formula; space group; system; method; remark; initial-state Y 3d binding-energy shift from the perfect crystal (one atom 4.0 Å from the defect's centre, the higher in value of 2 sorts there) [eV]
cubic yttrium oxide; Ia3̄, No. 206; Y vacancy next to an interstitial H atom, charge state -2, at the Y site coordinated by 6 O at 2.25–2.33 Å; r2SCAN; such values missed their lab check, which had only other elements; -0.75